| Compound | Space group | System | Method | Remark | Result |
|---|---|---|---|---|---|
| La2O3 in its bulk form | P-3m1 | etch reaction 1/2 La2O3(s) + 3 HCl(g) + 2 PMe3(g) → LaCl3(PMe3)2(g) + 1.5 H2O(g) | r²SCAN+rVV10 | the last uptake includes an O atom's return to its site | overall reaction energy per atom removed -1.72 eV |
| the gas-phase reaction Ru(C6H6)(cod) → Ru(C6H6) + cod | - | cod: 1,5-cyclooctadiene | PBE0-D3(BJ) | - | shortest Ru-C distance to the leaving ligand in the reactant 2.129 Å; longest Ru-C distance to the leaving ligand in the reactant 2.137 Å; total Wiberg-Mayer bond order to the leaving ligand 2.18; Bader charge on the leaving ligand in the reactant -0.45 e; electronic dissociation energy to unrelaxed fragments 516 kJ/mol |
| third intermediate in the aqueous cleavage of the Si-O bond of Si(OSiH3)2(NH2)-OSiH3 (a cluster model of silicon oxynitride) by HF | - | 3 further explicit waters, etchant at 1 mol/L, associative path; at this point: adduct | ωB97M-V/SMD//B3LYP-D4 | - | Si-O Wiberg bond order (bond to the leaving group) 0.59; intrinsic atomic orbital charge on the central Si 1.84 e; intrinsic atomic orbital charge on the leaving O -1.03 e; Si-F Wiberg bond order (new bond) 0.51 |
| 4H-SiC(0001), with one H on each top Si atom, after adsorbing 1.0 HCl per nm² | - | lateral cell area of 0.98 nm² | r²SCAN+rVV10 | a rebuilt layer, which a real surface needn't reach; on the hexagonally stacked one of this polytype's two terraces; this method missed its lab check on level shifts | shift of the vacuum level from the unmodified surface (against the potential deep in the slab) 0.08 eV |
| amorphous phase of In-Ga-Zn-O with 5:1:6 cation stoichiometry | - | In atom (bonded to 5 O; 4.00 Å from the defect) at an O vacancy holding one H (charge -1; as H on metal; the missing O was bonded to 1 In, 1 Ga and 1 Zn; nearest metals Ga at 1.8 Å, Zn at 2.1 Å, In at 2.7 Å, In at 3.0 Å and Zn at 3.0 Å) | HSE06 on r²SCAN geometries | such values missed their lab check, which had only other elements; a learned potential made the glass; it may ionize in a larger cell; metals trap two of the electrons, and in HSE06 such forms are almost never as stable as charge +1; includes a lasting rearrangement of the glass | quadrupole coupling C_Q of ¹¹⁵In 314 MHz |
| otherwise H-covered Si(110) | - | band of the Si-H stretch of SiH bonded to three Si (2 modes per cell) at the reacting site after the step Cl* + H* → HCl(g) (at two bonded surface atoms (Si-Cl and Si-H)), 1.3 nm² cell | PBEsol | not checked against measurements; the product may have lower forms | infrared intensity (per cell, field normal to the surface) 16 km/mol |
| bare Ru(0001) | - | band of the wag of CH2 bonded to C and three Ru (mixed with the twist of CH2 bonded to C and three Ru; antisymmetric deformation of CH3 bonded to C; one mode per cell) at the reacting site before the step Et* + H* → C2H6 (earlier: C2H6 dissociates at a bond to H), 1.0 nm² cell | rev-vdW-DF2 | not checked against measurements | infrared intensity (per cell, field normal to the surface) 1.3 km/mol |
| adlayer of PF3 on Si-terminated PtSi(011) (axes b < a < c) | - | simulation cell of 1.58 nm² in the surface plane | rev-vdW-DF2 | lies above a mixture of thinner and denser layers in rev-vdW-DF2 | work function (3.2 per nm²) 4.82 eV; mean Bader charge per adsorbate (3.2 per nm²) -0.09 e; work function (3.8 per nm²) 5.01 eV; mean Bader charge per adsorbate (3.8 per nm²) -0.11 e; work function (4.4 per nm²) 4.98 eV; mean Bader charge per adsorbate (4.4 per nm²) -0.08 e |
| polar orthorhombic (Pca21) ZrO2 with La on 3.12% of the cation sites and Nb on 3.12% of the cation sites | - | stress-free, one quasi-random Zr30LaNbO64 cell | r²SCAN+rVV10 | - | volume per cation site 34.21 Å³; mean polar displacement of the anions from their fluorite sites 0.284 Å |
| missing N atom near the interface of an Al2O3 film on Al0.25Ga0.75N(0001) | - | Ga-face (0001) Al0.25Ga0.75N against Al2O3, interface 1, 1.5 Å into the Al0.25Ga0.75N, local environment 1 Al + 3 Ga | r²SCAN | one site in one model; the defect moves or rebonds away from this site; the same calculation in HSE06 missed its lab check | effective correlation energy U (charge 0) -0.78 eV |
| bare molybdenum(110) | - | reaction MoO2Br2 → MoO2Br* + Br* at a full inhibitor layer of bis(dimethylamino)dimethylsilane (bound by SiMe2(NMe2)2 → SiC6H17N2* + ½ H2; 2.0 per nm²), less one molecule per cell,, at a gas pressure of 10 Pa, in a 1.54 nm² simulation cell | transition-state theory on r²SCAN+rVV10 | not checked against measurements; an unconfirmed saddle; other bonds change too; the product can fall back, so it assumes a further step that takes 1 s; with estimated vibrations | log10 of the net rate per site in s⁻¹, ignoring competing reactions (250 °C) 3.1; log10 of the net rate per site in s⁻¹, ignoring competing reactions (400 °C) 2.5; log10 of the net rate per site in s⁻¹, ignoring competing reactions (550 °C) 2.0 |
| wurtzite AlN with Gd on 33.3% of the cation sites | - | (0001) film at -2% biaxial strain, one quasi-random Al32Gd16N48 cell | r²SCAN | the same calculation in r2SCAN+rVV10 missed its lab check | electromechanical coupling kt² 4.9 % |
| C2H3N3 binding to [Fe(H2O)6]²⁺ in water (giving [Fe(C2H3N3)(H2O)5]²⁺ + H2O) | - | ligand, in any protonation state: 1,2,4-triazole | r²SCAN-D4/SMD//B3LYP-D4 with 12 explicit outer waters | the same calculation in ωB97M-V/SMD missed its lab check; the method's mean absolute error on like measurements is 1.9 log units | log10 of the binding constant at 25 °C 3.9 |
| OH-terminated α-cristobalite SiO2(101) bearing 4.9 single Si–OH groups per square nanometer | - | O atom (in C6H20Hf2N3O3; bonded to H and 2 Hf) of the adsorbed product of the step Hf-O-H* + Hf(NMe2)4 → Hf-O-Hf(NMe2)3* + HNMe2 (earlier: HfCl4 binds at O-H and loses Cl as HCl, then H2O replaces the grafted group's Cl with OH, releasing HCl (three times)), adsorbed at an areal density of 0.61/nm² | HSE06 ΔSCF on r²SCAN+rVV10 geometries | its lab check passed, but had no case like this; the product may have lower forms | core-level O 1s binding energy (from the vacuum level of the adsorbate-free surface, calibrated to one measured line) 537.76 eV; core-level O 1s binding-energy shift (relative to the substrate's own line) -0.19 eV |
| a-InGaZnO4 (cooling rate 3 K/ps) | - | Zn atom (bonded to 4 O at 1.85 to 2.08 Å), quenched, defect-free, sample ID 7 | HSE06 on r²SCAN geometries | such values missed their lab check; a learned potential made the glass | quadrupole coupling C_Q of ⁶⁷Zn -32.3 MHz |
| gallium(III) arsenide | - | manganese interstitial defect | r²SCAN with HSE06 band edges | a lower state may be missing; unreliable, as a larger cell changes the relaxation energy greatly | mean phonon energy (hole capture at charge +1) 22 meV |
| aluminum nitride | #186 | ordered alloy with Ga on 1 of 6 Al sites, WZ structure, P31m Al5GaN6 cell, charge state q = 0, (10-10)[-12-10] shear loading, other σij = 0 | r²SCAN | - | strain normal to the plane (at 1.4% shear strain) 0.0 %; strain normal to the plane (at 3.5% shear strain) 0.1 %; strain normal to the plane (at 7% shear strain) 0.4 %; strain normal to the plane (at 10.5% shear strain) 0.9 %; strain normal to the plane (at 14% shear strain) 1.5 %; strain normal to the plane (at 17.5% shear strain) 2.2 % |
| amorphous Ga2O3 (a-Ga2O3) | - | O atom (bonded to 3 Ga; to 4 Ga without the defect; 3.26 Å from the defect) at an O vacancy (charge +2; the missing O was bonded to 3 Ga; nearest metals Ga at 2.2 Å, Ga at 2.4 Å, Ga at 2.7 Å, Ga at 3.4 Å and Ga at 3.5 Å) | HSE06 on r²SCAN geometries | such values missed their lab check; a learned potential made the glass | quadrupole coupling C_Q of ¹⁷O 3.84 MHz |
| N adsorbed on clean Al(111), coverage 10.9 nm⁻² | - | reaction 1/2 N2(g) → N(surface), lateral cell area of 0.83 nm² | rev-vdW-DF2//r²SCAN+rVV10 | r2SCAN+rVV10 missed its lab check; a rebuilt layer, which a real surface needn't reach | mean reaction energy (from zero up to this coverage) -1.88 eV; mean reaction energy (from 7.3 per nm² up to this coverage) -2.35 eV |
| SiI3N(CH3)2* → SiI2N(CH3)2* + I* on the Si-terminated TaSi2(10-12) surface | - | - | r²SCAN+rVV10//rev-vdW-DF2 | not checked against measurements; the surface itself rearranges | reaction energy (each species adsorbed separately) -1.91 eV |
| substrate-free film of 11 cation layers cut parallel to (11-20) from a wurtzite-type ZnO crystal (P63mc) | - | clean surface | r²SCAN+rVV10 | not checked against measurements | mean bond length in cation layer 1 (counted from the surface, mean of both faces) 1.890 Å; mean bond length in cation layer 2 (counted from the surface, mean of both faces) 1.967 Å; mean bond length in cation layer 3 (counted from the surface, mean of both faces) 1.972 Å; mean bond length in cation layer 4 (counted from the surface, mean of both faces) 1.970 Å; mean bond length in cation layer 5 (counted from the surface, mean of both faces) 1.969 Å; mean bond length in cation layer 6 (counted from the surface, mean of both faces) 1.970 Å |
| reaction ring-C6* → chain-C6* on Al-terminated γ-TiAl(110) | - | chain-C6: a chain of bare carbon atoms, ring-C6: a ring of bare carbon atoms | RPBE//rev-vdW-DF2 | not checked against measurements; the surface itself rearranges | reaction energy (each species adsorbed separately) -1.79 eV |
| nickel monosilicide | #62 | free-standing 1.07 nm diameter [001] nanowire, 42 atoms per unit cell, composition Ni21Si21, T = 300 K, transport along the wire axis | RPBE on rescaled r²SCAN geometries | not checked against measurements; partly reconstructed from the ideal cut | ballistic conductance 3.74 G₀; ballistic conductance per cross-sectional area 0.313 ×10¹⁵ S/m²; ratio to the bulk's ballistic conductance per area 0.639; ratio to the bulk's conductivity (at the same constant relaxation time) 0.192 |
| isolated neutral Sn–Ta atom pair | - | lowest electronic state found, positive when Ta carries the partial positive charge | scalar-relativistic r²SCAN | - | dipole moment (1.5 Å apart) 2.57 D; dipole moment (1.6 Å apart) 2.19 D; dipole moment (1.8 Å apart) 0.89 D; dipole moment (2 Å apart) 1.59 D; dipole moment (2.2 Å apart) 2.06 D; dipole moment (2.4 Å apart) 2.14 D |